First-principles data

r2SCAN+rVV10 gives a surface Co atom (bonded to 7 Si, and to Al of the adsorbate; 0.6 Å below the adsorbate-free surface's top heavy atom) beside intact adsorbed AlCl3 on clean CoSi2(111) surface with Si–Co–Si trilayer termination (adsorption density 0.91 nm⁻²) a shortest bond length Co-Si of 2.25 Å, a longest bond length Co-Si of 2.37 Å and a bond length Co-Al (to the adsorbate) of 2.36 Å.